First-principles data

- YHBrI, freestanding sheet: PBEsol (remark: doubtful) EA 2.62 eV
- VOF2 [Imm2], sheet, 3 layers: LDA+U EA 5.86 eV
- cesium calcium cadmium iodide (Cs2CaCdI6) [P-3m1, No. 164], (10-10) slab, 7.1 Å slab: PBEsol+D3(BJ) EA 2.85 eV
- barium gold nitride (Ba2AuN) [R-3m, No. 166], (11-20) slab, 6.0 Å slab: WC EA 1.97 eV
- potassium thallium bromide (KTl2Br3) [Immm, No. 71], (010) slab, 16.4 Å slab: r²SCAN EA 2.22 eV
- SbSe2 [C2/m, No. 12], freestanding sheet, 4-layer slab: LDA EA 4.16 eV
- potassium thallium selenide (KTlSe2) [I4/mcm, No. 140], (100) slab, 12.0 Å slab: r2SCAN+D3(BJ)-ATM EA 4.29 eV
- Ge3Se4(010) surface [C2/m, No. 12], 5.6 Å slab: PBEsol+D3(BJ) EA 4.54 eV
- barium magnesium hydride (Ba2MgH6) [Fm-3m, No. 225], (111) slab, 13.8 Å slab: rev-vdW-DF2 EA 1.54 eV
- tin sulfide (SnS) [P4/nmm, No. 129], (001) slab, 17.2 Å slab: HSE06 EA 3.28 eV [experiment: SnS (Pnma): electron affinity 3.65 eV (single crystal, 300 K, XPS and IPES)]
- NbS2Br2, freestanding sheet: WC EA 4.01 eV
- scandium titanium oxide (Sc2TiO5) [Cmcm, No. 63], (001) slab, 5.0 Å slab: LDA EA 2.21 eV